Task: estimate the r2SCAN+rVV10, harmonic result for AuNaSe [Pnma] (element: Na).
Answer: root-mean-square displacement of Na along one axis at 298 K by r2SCAN with dispersion forces 0.214 Å